{"compound": "ordered Mg0.125Zn0.875Se", "space_group": "F-43m", "system": "Ga atom occupying a Zn lattice site, an ordered alloy, on the 24g site with 4 Se neighbours at a mean 2.46 Å", "method": "DFT (r2SCAN)", "nearest-neighbour distance dNN of Ga (neighbour: Se), charge +1 [Å]": 2.42, "Ga dopant offset from the lattice site at q = +1 [Å]": 0.00}